DFT results

HSE run on BAl3P3As (space group P3m1) finished: K0 = 94 GPa